low-density a-InGaZnO4 (ρ = 4.75 g/cm³), Ga atom (neighbours O at 1.87, 1.87 and 1.90 Å; H at 1.58 Å; nearest metal Ga at 2.81 Å; 1.58 Å from the defect) at an O vacancy holding one H (charge -1; as H on metal; the missing O was bonded to 1 Ga and 2 Zn; nearest metals Ga at 1.8 Å, Zn at 2.3 Å, Zn at 2.7 Å, In at 3.1 Å and Ga at 3.8 Å)
functional: LAK ΔSCF on r2SCAN geometries
remark: not checked against measurements; a learned potential made the glass; metals trap two of the electrons, and in HSE06 such forms are almost never as stable as charge +1; without the cell's charged background, about 0.2 eV higher per unit of positive charge
gallium 2p core-level binding energy minus its mean value in the film without defects: 0.60 eV

amorphous oxide of In and Ga in the atomic ratio 1:5, Ga atom (with a share of the trapped electrons; neighbours O at 1.85, 1.90, 2.04 and 2.31 Å; nearest metal Ga at 2.46 Å; 1.59 Å from the defect) at an O vacancy (charge 0; the missing O was bonded to 3 Ga; nearest metals Ga at 1.5 Å, Ga at 1.6 Å, Ga at 2.2 Å, Ga at 3.5 Å and Ga at 3.9 Å)
functional: HSE06 ΔSCF on r2SCAN geometries
remark: not checked against measurements; a learned potential made the glass
gallium 2p core-level binding energy minus its mean value in the film without defects: -0.64 eV

amorphous oxide of Ga and Zn in the atomic ratio 5:1, metal atom (of those within 4 Å) whose 1s level changes most at interstitial H (charge +1)
functional: HSE06 ΔSCF on r2SCAN geometries
remark: not checked against measurements; a learned potential made the glass; without the cell's charged background, about 0.2 eV higher per unit of positive charge; some sites include a lasting rearrangement of the glass
mean Ga 2p core-level binding-energy shift over 4 Ga sites (relative to the Ga mean in the defect-free film): 0.19 eV
Ga 2p BE shift vs. the defect-free film's Ga mean (lowest of 4 Ga sites): -0.09 eV
Ga 2p core-level binding energy shift relative to the Ga average in the defect-free film (maximum over 4 sites where the atom is Ga): 0.49 eV
mean Zn 2p core-level binding-energy shift over 4 Zn sites (relative to the Zn mean in the defect-free film): 0.24 eV
Zn 2p BE shift vs. the defect-free film's Zn mean (lowest of 4 Zn sites): -0.56 eV
Zn 2p core-level binding energy shift relative to the Zn average in the defect-free film (maximum over 4 sites where the atom is Zn): 1.05 eV

amorphous oxide of In and Ga in the atomic ratio 1:2, Ga atom (neighbours O at 1.84, 1.86, 1.88 and 1.89 Å; nearest metal Ga at 3.10 Å), defect-free quenched configuration #1
functional: LAK ΔSCF on r2SCAN geometries
remark: not checked against measurements; a learned potential made the glass
gallium 2p core-level binding energy minus its mean value in the film without defects: 0.04 eV

non-crystalline Ga2O3, Ga atom (neighbours O at 1.87, 1.91, 1.91 and 2.01 Å; H at 1.72 Å; nearest metal Ga at 2.86 Å; 1.72 Å from the defect) at an O vacancy holding one H (charge -1; as H on metal; the missing O was bonded to 3 Ga; nearest metals Ga at 1.8 Å, Ga at 1.9 Å, Ga at 2.4 Å, Ga at 3.3 Å and Ga at 3.6 Å)
functional: r2SCAN ΔSCF
remark: not checked against measurements; a learned potential made the glass; metals trap two of the electrons, and in HSE06 such forms are almost never as stable as charge +1; without the cell's charged background, about 0.2 eV higher per unit of positive charge
gallium 2p core-level binding energy minus its mean value in the film without defects: 0.39 eV

amorphous Ga-Zn oxide (Ga:Zn = 2:1), Ga atom (neighbours O at 1.82, 1.84, 1.89 and 1.91 Å; nearest metal Ga at 3.24 Å; 2.31 Å from the defect) at interstitial H (charge +1; as a hydroxyl; nearest metals Ga at 2.2 Å, Ga at 2.3 Å, Ga at 2.6 Å, Ga at 2.8 Å and Ga at 3.4 Å)
functional: HSE06 ΔSCF on r2SCAN geometries
remark: not checked against measurements; a learned potential made the glass; without the cell's charged background, about 0.2 eV higher per unit of positive charge
gallium 2p core-level binding energy minus its mean value in the film without defects: 0.08 eV

amorphous Ga-Zn oxide (Ga:Zn = 1:1), Ga atom (neighbours O at 1.77, 1.80 and 1.81 Å; nearest metal Zn at 2.93 Å; 2.48 Å from the defect) at an O vacancy (charge +2; the missing O was bonded to 1 Ga and 3 Zn; nearest metals Ga at 2.5 Å, Zn at 2.6 Å, Zn at 2.7 Å, Zn at 2.8 Å and Ga at 3.6 Å)
functional: r2SCAN ΔSCF
remark: not checked against measurements; a learned potential made the glass; includes a lasting rearrangement of the glass; without the cell's charged background, about 0.2 eV higher per unit of positive charge
gallium 2p core-level binding energy minus its mean value in the film without defects: 0.99 eV

bixbyite indium oxide in Ia-3, Ga_{In}–F_{i} pair, charge -1, on the In site with 6 O at 2.18 Å, atom: Ga with 6 O at 1.92 to 2.08 Å, part of the defect
functional: PBEsol ΔSCF on r2SCAN geometries
remark: such values missed their lab check, which had only other elements
ΔE_B(Ga 2p) relative to Ga_In (q = 0): -0.43 eV